Computed values

crystal; system; theory; remark; broken back-bond count per simulation cell
otherwise bare amorphous Al2O3 slab carrying 14.4 adsorbed HCl per nm²; simulation cell with a 1.11 nm² cross-section parallel to the surface; r2SCAN+rVV10; "a rebuilt layer, which a real surface needn't reach; one patch of a glass that a learned potential made"; 18
F/Si(111), coverage 11.7 F nm⁻², adsorbed on the clean 2×2 adatom/rest-atom reconstruction; simulation cell with a 1.53 nm² cross-section parallel to the surface; r2SCAN+rVV10; a rebuilt layer, which a real surface needn't reach; 9